Calculations on Ta2Fe3Ge(11-23) surface in R-3m, rhombohedral with r²SCAN yield an E_surf of 2.60 J/m2.
Calculations on In3AsS3(01-12) surface in R3m, rhombohedral with r2SCAN+rVV10 yield an E_surf of 0.32 J/m2.
Calculations on Li6Mg(3-1-21) surface in R-3, rhombohedral with r²SCAN yield an E_surf of 0.57 J/m2.
Calculations on YAu8Al4(111) surface in I4/mmm, tetragonal with r²SCAN yield an E_surf of 1.04 J/m2.
With r²SCAN, we obtain for LuCuTe2(0001) surface in P3m1, trigonal (remark: may be polar) an E_surf of 0.24 J/m2.
Calculations on TbCdSn(10-13) surface in P6_3/mmc, hexagonal with r²SCAN yield an E_surf of 0.99 J/m2.
Calculations on Sr3Ga2O6(0001) surface in R-3, rhombohedral with r²SCAN yield an E_surf of 0.95 J/m2.
With r²SCAN, we obtain for the (103) surface of La3Cu4As4O2 in I4/mmm an E_surf of 0.91 J/m2.
Calculations on Y2CrSbO7(031) surface in Imma, orthorhombic with r²SCAN (remark: may be polar) yield an E_surf of 1.38 J/m2.
Calculations on Ta4NiAl(210) surface in P4/mcc, tetragonal (ISPIN = 1) with r²SCAN yield an E_surf of 2.94 J/m2.
Calculations on Li2NiGa(110) surface in F-43m, cubic (ISPIN = 1) with r²SCAN yield an E_surf of 1.04 J/m2.
Calculations on Mn2Fe3Al4(11-20) surface in P-3m1, trigonal with r²SCAN yield an E_surf of 1.77 J/m2.
With r²SCAN, we obtain for B2 CaPd(110) surface an E_surf of 0.78 J/m2.
Calculations on epsilon-dititanium nitride(211) surface with r²SCAN yield an E_surf of 2.66 J/m2.
With r²SCAN, we obtain for AgMg2AlSe4(101) surface in I-42m, tetragonal an E_surf of 0.53 J/m2.
Calculations on LuMn6AlGe5(0001) surface in P-6m2, hexagonal with r²SCAN yield an E_surf of 1.38 J/m2.
With r2SCAN+rVV10, we obtain for Mg2GaSbN4(110) surface in Pc, monoclinic (remark: may be polar) an E_surf of 1.73 J/m2.
Calculations on the (10-11) surface of Y9Al5S21 in R3 with r²SCAN yield an E_surf of 0.79 J/m2.
With r2SCAN+rVV10, we obtain for the (110) surface of LaAg2Sb2 in P4/nmm an E_surf of 0.62 J/m2.
Calculations on the (211) surface of fluorite-type PtSn2 in Fm-3m with r²SCAN yield an E_surf of 0.72 J/m2.
Calculations on Sr2Ru3O10(423) surface in C2, monoclinic with r²SCAN (remark: perhaps lowered by a distortion) yield an E_surf of 0.68 J/m2.
With r²SCAN, we obtain for BaGa4O7(100) surface in C2/c, monoclinic an E_surf of 1.10 J/m2.
With r²SCAN, we obtain for MnFeGa2(111) surface in I4/mmm, tetragonal an E_surf of 1.46 J/m2.
With r²SCAN, we obtain for LiCaP(011) surface in Pnma, orthorhombic an E_surf of 0.98 J/m2.
With r²SCAN, we obtain for the (0001) surface of CaZn5 in P6/mmm an E_surf of 1.20 J/m2.
With r2SCAN+rVV10, we obtain for the (021) facet of CClF3 (Freon 13) in Cmc2_1, orthorhombic an E_surf of 0.10 J/m2.
Calculations on α-perfluoromethane(201) surface in C2/c, monoclinic with r2SCAN+rVV10 yield an E_surf of 0.10 J/m2.
Calculations on Sc4OsPt3(111) surface in Im-3m, cubic with r²SCAN yield an E_surf of 1.87 J/m2.
Calculations on the (010) surface of fergusonite YNbO4 in C2/c with r²SCAN yield an E_surf of 0.80 J/m2.
With r²SCAN, we obtain for LuCo3Be2(10-12) surface in P6/mmm, hexagonal an E_surf of 2.48 J/m2.
Calculations on Rb2PtAs2(100) surface in Cmcm, orthorhombic with r2SCAN+rVV10 (remark: perhaps lowered by a distortion) yield an E_surf of 0.40 J/m2.
Calculations on MnFe4Ga(10-14) surface in P3m1, trigonal with r²SCAN yield an E_surf of 2.13 J/m2.